| compound | functional | interface energy [J/m²] |
|---|---|---|
| LaSi on InAs(001) | r2SCAN | -0.880 |
| TiGe2/AlSb (001) stack | r2SCAN | 1.12 |